DFT results

Ba2Sr2Ag4SbAs3 (space group No. 8) / DFT (r2SCAN) / formation energy referenced to the P-3m1 phases of BaSrAg2Sb2 and BaSrAg2As2 9.085 meV per atom